With HSE06 on r2SCAN geometries, we obtain for an O atom (bonded to 1 In and 2 Ga; to 2 In and 1 Ga without the defect; 2.68 Å from the defect) at interstitial H (charge -1; as H on metal; nearest metals Ga at 1.6 Å, Zn at 1.7 Å, Ga at 3.1 Å, Ga at 3.1 Å and Ga at 3.1 Å) in low-density a-InGaZnO4 (ρ = 5.53 g/cm³) (remark: such values missed their lab check; a learned potential made the glass; usually not the lowest form at this charge) a nuclear quadrupole coupling constant C_Q of ¹⁷O of 4.48 MHz.